Crystal	Space group	Method	Remark	Elastic tensor component C13 [GPa]	Elastic tensor component C33 [GPa]	Elastic tensor component C44 [GPa]	Largest local magnetic moment (spin contribution) [μ_B]	Polycrystalline Poisson's ratio ν (Hill average)
Mo₃Se₄	No. 166	rVV10	not the ground state	39.53	66.34	21.47	2.234	0.320